First-principles data

## BaSr2CoSi2O8 in No. 164
MACE-MPA-0 (machine-learned potential) results
remark: without LO-TO splitting
highest phonon wavenumber at q = 0 (without LO–TO splitting): 959 cm^-1

## ZnSiO3 in R3c
GGA-PBEsol results
hole conductivity effective mass (directional harmonic mean): 1.985 m_e
arithmetic mean of the Voigt and Reuss shear moduli: 146.0 GPa
polycrystalline Young's modulus (Hill): 366.5 GPa
elastic stiffness coefficient c11: 511.2 GPa
elastic stiffness coefficient c12: 191.7 GPa
elastic stiffness coefficient c13: 123.1 GPa